VCsCl6 (space group F-43m) by r²SCAN+SOC -> formation energy -1.51 eV/atom
Sn2Pb3S2Te3 (space group R3m) by PET-OMat-S (machine-learned potential) -> formation energy -0.40 eV/atom
Mo2W2Nb3 (space group R-3m) by HSE06 -> formation energy -0.09 eV/atom
Au4Pd3Ta2 (space group C2/m) by PET-MAD-S 1.6 (machine-learned potential) -> formation energy -0.24 eV/atom
K2CsCl3 (space group P-3m1) by SCAN (remark: doubtful: it includes the strain energy of another functional's geometry) -> formation energy -2.25 eV/atom
Pb2Hg2KRb3 (space group Pm) by PET-OMAD-S (machine-learned potential) -> formation energy -0.22 eV/atom
cubic Pt3Zr by PET-OMAD-S (machine-learned potential) -> formation energy -1.05 eV/atom [lab value: Pt3Zr (P63/mmc): formation enthalpy = -552 kJ/mol, or -1.43 eV/atom (298 K)]
Cd4STe3 (space group P3m1) by GGA-PBEsol -> formation energy -0.40 eV/atom
Sn3S2Se4 (space group P3m1) by MACE-MPA-0+D3(BJ) (machine-learned potential) -> formation energy -0.45 eV/atom
BiZnSrSb (space group I4/mmm) by PET-OMat-S (machine-learned potential) -> formation energy -0.51 eV/atom
Ba2PtCu (space group Amm2) by SCAN (remark: doubtful: it includes the strain energy of another functional's geometry) -> formation energy -0.51 eV/atom
Y4AsP2Sb (space group Imma), ordering with Imma symmetry, 62% of pairs unlike by MACE-MPA-0 (machine-learned potential) -> formation energy -1.42 eV/atom
Al8As3Sb5 (space group R3m), ordering with R3m symmetry, 12% of pairs unlike by r²SCAN -> formation energy -0.36 eV/atom
Ti3Co2Al3 (space group P-62m) by optB88-vdW -> formation energy -0.50 eV/atom
In3Ga2As2Sb3 (space group C2) by GGA-PBEsol -> formation energy -0.14 eV/atom
Ga2Ru2Ge (space group P-3m1) by AM05 (remark: doubtful: it includes the strain energy of another functional's geometry) -> formation energy -0.21 eV/atom